* amorphous SiBCN with 8% H (modelled as Si28B24N54C8H10), one Xe atom, at one cell's bottleneck, in a ring of 5 Si, 4 B, 1 C and 8 N atoms, centred 1.65 Å from the nearest atom of the undisturbed glass, closest contact Xe to H 2.00 Å: PBE0-D3(BJ) on r²SCAN+rVV10 geometries (remark: not checked against measurements; the glass is a bond-switching model) bottleneck energy of the easiest permeation path through the glass, relative to the permeant in vacuum 1.68 eV, migration energy Em (deepest site to the peak of the lowest-barrier path across the glass) 2.02 eV
* Al3O3N with an amorphous structure, one Ne atom: r²SCAN+rVV10 (remark: not checked against measurements; a learned potential made the glass; in some cells the top is approximate, as no saddle converged, or what the saddle joins is unconfirmed, or the barrier is only a lower bound for its path) overall permeation barrier along the optimal minimum-energy path (MEP) through the glass, referenced to the isolated gas species (5-cell median) 2.96 eV, permeation barrier including zero-point energy, from the gas phase to the top of the easiest path through the glass (median over 5 cells) 3.01 eV, median diffusion barrier over 5 cells (highest point on the lowest-barrier path through the glass, relative to the lowest-energy site) 2.42 eV, E_diff incl. ZPE (top of easiest path through the glass vs. lowest site, median of 5 cells) 2.43 eV
* GeO2 with an amorphous structure, one Ar atom, at one cell's bottleneck, in a ring of 11 Ge and 11 O atoms, centred 1.79 Å from the nearest atom of the undisturbed glass, closest contact Ar to O 2.65 Å: PBE0-D3(BJ) on r²SCAN+rVV10 geometries (remark: not checked against measurements; a learned potential made the glass) bottleneck energy of the easiest permeation path through the glass, relative to the permeant in vacuum 1.66 eV, migration energy Em (deepest site to the peak of the lowest-barrier path across the glass) 1.80 eV
* ZrSiO4 with an amorphous structure, one H2 molecule: r²SCAN on r²SCAN+rVV10 geometries (remark: not checked against measurements; a learned potential made the glass) overall permeation barrier along the optimal minimum-energy path (MEP) through the glass, referenced to the isolated gas species (5-cell median) 1.03 eV, median diffusion barrier over 5 cells (highest point on the lowest-barrier path through the glass, relative to the lowest-energy site) 1.06 eV
* Y2O3 with an amorphous structure, one triplet O2 molecule, at one cell's bottleneck, centred 1.78 Å from the nearest atom of the undisturbed glass, closest contact O to O 2.12 Å: r²SCAN+rVV10 (remark: not checked against measurements; a learned potential made the glass; bonds of the glass change; the search can miss sites where the gas takes an electron or reacts; for the intact gas, which may also react with the glass; the gas reacts beyond the saddle; the gas is partly an ion, which semilocal DFT favours; some of the gas's spin passes to the glass; a lower path may be missing; the top is approximate, as no saddle converged) bottleneck energy of the easiest permeation path through the glass, relative to the permeant in vacuum 2.92 eV, ZPE-corrected minus uncorrected permeation barrier 0.04 eV
* amorphous GeSe2, one N2 molecule, at one cell's bottleneck, centred 2.02 Å from the nearest atom of the undisturbed glass, closest contact N to Se 3.01 Å: rev-vdW-DF2 on r²SCAN+rVV10 geometries (remark: not checked against measurements; a learned potential made the glass) bottleneck energy of the easiest permeation path through the glass, relative to the permeant in vacuum 0.70 eV, migration energy Em (deepest site to the peak of the lowest-barrier path across the glass) 0.83 eV
* Y2Si2O7 with an amorphous structure, one Kr atom, at one cell's bottleneck, in a ring of 4 Y, 1 Si and 5 O atoms, centred 1.51 Å from the nearest atom of the undisturbed glass, closest contact Kr to O 2.53 Å: rev-vdW-DF2 on r²SCAN+rVV10 geometries (remark: not checked against measurements; a learned potential made the glass; bonds of the glass change; counted from a lower form of the glass; a lower path may be missing) bottleneck energy of the easiest permeation path through the glass, relative to the permeant in vacuum 4.58 eV, migration energy Em (deepest site to the peak of the lowest-barrier path across the glass) 3.51 eV
* hydrogenated amorphous silicon, with 10% H (modelled as H12Si108), one CH4 molecule, at one cell's bottleneck, in a ring of 10 Si atoms, centred 2.05 Å from the nearest atom of the undisturbed glass, closest contact H to Si 1.78 Å: rev-vdW-DF2 on r²SCAN+rVV10 geometries (remark: not checked against measurements; a learned potential made the glass; bonds of the glass change; a lower path may be missing) bottleneck energy of the easiest permeation path through the glass, relative to the permeant in vacuum 4.75 eV, migration energy Em (deepest site to the peak of the lowest-barrier path across the glass) 4.92 eV
* As2Se3 with an amorphous structure, one N2 molecule, at one cell's bottleneck, centred 2.17 Å from the nearest atom of the undisturbed glass, closest contact N to As 2.96 Å: PBE0-D3(BJ) on r²SCAN+rVV10 geometries (remark: not checked against measurements; a learned potential made the glass; one of the path's saddles is unconfirmed, so the barrier may be too low; a lower path may be missing; the top is approximate, as no saddle converged) bottleneck energy of the easiest permeation path through the glass, relative to the permeant in vacuum 0.87 eV, migration energy Em (deepest site to the peak of the lowest-barrier path across the glass) 0.98 eV
* amorphous TiSi2O6, one He atom, at one cell's bottleneck, in a ring of 3 Ti, 3 Si and 6 O atoms, centred 2.26 Å from the nearest atom of the undisturbed glass, closest contact He to O 2.40 Å: PBE0-D3(BJ) on r²SCAN+rVV10 geometries (remark: not checked against measurements; a learned potential made the glass) bottleneck energy of the easiest permeation path through the glass, relative to the permeant in vacuum 0.26 eV
* SiOₓ (amorphous, x = 1.5, cell formula Si44O66), one Ar atom, at one cell's bottleneck, in a ring of 7 Si and 5 O atoms, centred 2.28 Å from the nearest atom of the undisturbed glass, closest contact Ar to O 2.66 Å: r²SCAN on r²SCAN+rVV10 geometries (remark: not checked against measurements; the glass is a bond-switching model; the top is approximate, as no saddle converged) bottleneck energy of the easiest permeation path through the glass, relative to the permeant in vacuum 1.51 eV, migration energy Em (deepest site to the peak of the lowest-barrier path across the glass) 1.55 eV
* GeS2 with an amorphous structure, one HCl molecule, at one cell's bottleneck, centred 2.37 Å from the nearest atom of the undisturbed glass, closest contact H to S 2.01 Å: r²SCAN on r²SCAN+rVV10 geometries (remark: not checked against measurements; a learned potential made the glass; for the intact gas, which may also react with the glass) bottleneck energy of the easiest permeation path through the glass, relative to the permeant in vacuum 0.59 eV, migration energy Em (deepest site to the peak of the lowest-barrier path across the glass) 0.69 eV
* Zr2Al2O7 with an amorphous structure, one Ne atom: rev-vdW-DF2 on r²SCAN+rVV10 geometries (remark: not checked against measurements; a learned potential made the glass; in some cells counted from a lower form of the glass) overall permeation barrier along the optimal minimum-energy path (MEP) through the glass, referenced to the isolated gas species (5-cell median) 3.10 eV, median diffusion barrier over 5 cells (highest point on the lowest-barrier path through the glass, relative to the lowest-energy site) 2.60 eV